Computed values

r²SCAN+U gives Nb3VO8 (space group Cm) a worst-axis resistivity scaling figure of merit ρ$_0$ × λ of 486 ×10⁻¹⁶ Ω m² and a current spin polarisation P of -2 %. r²SCAN predicts that ZrRhPtIn (space group I-4m2) has a worst-axis resistivity scaling figure of merit ρ$_0$ × λ of 68.7 ×10⁻¹⁶ Ω m². r²SCAN predicts that Dy2RuB6 (space group Pbam) has a worst-axis resistivity scaling figure of merit ρ$_0$ × λ of 112 ×10⁻¹⁶ Ω m². r²SCAN gives VCrC (space group P3m1) a worst-axis resistivity scaling figure of merit ρ$_0$ × λ of 13.1 ×10⁻¹⁶ Ω m². r²SCAN predicts that the La-Mg-Ru compound La$_2$Mg$_2$Ru (space group #139) has a worst-axis resistivity scaling figure of merit ρ$_0$ × λ of 23.7 ×10⁻¹⁶ Ω m². r²SCAN gives LaCu$_2$Sb$_2$ (lanthanum copper antimonide) (space group #63) a worst-axis resistivity scaling figure of merit ρ$_0$ × λ of 153 ×10⁻¹⁶ Ω m². r²SCAN gives the Pd-Au-Bi compound Pd$_6$Au$_2$Bi (space group #12) a worst-axis resistivity scaling figure of merit ρ$_0$ × λ of 20.6 ×10⁻¹⁶ Ω m². r²SCAN predicts that TiCr2B2 (space group I4/mmm) has a worst-axis resistivity scaling figure of merit ρ$_0$ × λ of 13.0 ×10⁻¹⁶ Ω m². r²SCAN predicts that La2Ni3Zn (space group Fmmm) has a worst-axis resistivity scaling figure of merit ρ$_0$ × λ of 17.0 ×10⁻¹⁶ Ω m². r²SCAN gives PuPt$_2$Si$_2$ (plutonium platinum silicide) (space group #129) a worst-axis resistivity scaling figure of merit ρ$_0$ × λ of 42.9 ×10⁻¹⁶ Ω m². r²SCAN predicts that RhPd$_3$As$_2$ (rhodium palladium arsenide) (space group #72) has a worst-axis resistivity scaling figure of merit ρ$_0$ × λ of 28.5 ×10⁻¹⁶ Ω m². r²SCAN gives Ba$_3$RhPt$_6$B$_2$ (barium rhodium platinum boride) (space group #166) a worst-axis resistivity scaling figure of merit ρ$_0$ × λ of 33.2 ×10⁻¹⁶ Ω m². r²SCAN gives the Zr-Pd-Ag compound Zr$_4$PdAg (space group #123) a worst-axis resistivity scaling figure of merit ρ$_0$ × λ of 30.6 ×10⁻¹⁶ Ω m². r²SCAN predicts that LaAg$_2$As$_2$ (lanthanum silver arsenide) (space group #139) has a worst-axis resistivity scaling figure of merit ρ$_0$ × λ of 28.6 ×10⁻¹⁶ Ω m². r²SCAN gives Pd4Pt5 (space group Immm) a worst-axis resistivity scaling figure of merit ρ$_0$ × λ of 5.26 ×10⁻¹⁶ Ω m² and a current spin polarisation P of -6 %. r²SCAN predicts that the Ba-Ca-Ag compound BaCa$_2$Ag$_2$ (space group #11) has a worst-axis resistivity scaling figure of merit ρ$_0$ × λ of 38.4 ×10⁻¹⁶ Ω m².